TiN(111) capped by 1 ML O in the next-layer N positions, with one in three O bearing H, reaction O-H* + Ru(PhEt)(Et-chd) → O-Ru(PhEt)(Et-chd·H)* (Ru(PhEt)(Et-chd) = (1-ethyl-1,4-cyclohexadiene)(ethylbenzene)ruthenium), A = 0.93 nm² per cell | optB88-vdW//r2SCAN+rVV10 (remark: r2SCAN+rVV10 missed its lab check on barriers; a higher saddle may lie on the way; crowded by its periodic images) | activation energy from the adsorbed state: 1.60 eV